We ran r2SCAN on PtAuGa2 (P-3m1) and found that its a-axis lattice constant is 3.921 Å and its lattice constant c is 5.386 Å.
We ran HSE06 on Cd substituting for Cu in KCuS (Pnma) (1 in 8) and found that its a-axis lattice constant is 10.73 Å, its b is 5.404 Å, its lattice constant c is 6.422 Å, its average nearest-neighbor distance at the 2-coordinate dopant site is 2.648 Å and its ΔV_atom/V_atom is 2.250 %.
When Ge-site Au in chalcopyrite zinc germanium diphosphide (I-42d, tetragonal) (1 in 8) is calculated with r2SCAN, the a-axis lattice constant is 5.460 Å, the lattice constant c is 10.71 Å, the average nearest-neighbor distance at the 4-coordinate dopant site is 2.387 Å and the ΔV_atom/V_atom is 0.243 %.
We ran r2SCAN on Sb substituting for Ta in Ta4N5 (I4/m) (6.25% Sb) and found that its a-axis lattice constant is 6.914 Å, its lattice constant c is 4.275 Å, its average nearest-neighbor distance at the 6-coordinate dopant site is 2.179 Å and its ΔV_atom/V_atom is 1.663 %.